r2SCAN meta-GGA gives rhombohedral CoS (space group No. 160) a bulk modulus K of 137 GPa. r2SCAN meta-GGA predicts that rhombohedral SrHf(BO₃)₂ (space group No. 148) (remark: without LO-TO splitting) has a highest phonon wavenumber at q = 0 (without LO–TO splitting) of 1258 1/cm. HSE06 hybrid DFT gives WZ AlAs a calculated direct band gap of 2.53 eV. Experimentally, AlAs (zincblende, F-43m) has a smallest direct gap of 2.95 eV (300 K). r2SCAN+rVV10 predicts that the (010) monoclinic BaSn₇S₈ surface (space group No. 8) has a surface energy γ of 0.51 J/m^2. DD-RSH-CAM with spin-orbit coupling gives orthorhombic TlGaO₂ (space group No. 46) a calculated Eg^dir − Eg (DD-RSH-CAM) of 0.23 eV. HSE06 hybrid DFT predicts that cubic HfPtSi (space group No. 216) has a calculated direct band gap of 2.81 eV. r2SCAN+DMFT at 600 K with no U on the anions and a fixed double counting gives Fe9Ga2Ge3Te8 (space group P-6m2) (double counting: fixed, bands: r2scan, kelvin: 600, wavelength: 5000) a calculated paramagnetic-state gap in the dynamical mean-field theory calculation of optical properties of 0.0 eV, a R(5000 nm) from DMFT of 71 %, an α_DMFT(λ = 5000 nm) of 16.4 per μm, a ratio of DMFT to DFT optical spectral weight up to 0.5 eV of 69 %, a DMFT solar absorptance of a flat surface of 58 % and a DMFT-calculated visible light transmission (VLT) through a 10 nm metal layer of 41 %. r2SCAN+rVV10 gives tetragonal BeSiSb₂ (space group No. 122) a formation energy per atom of 0.04 eV per atom.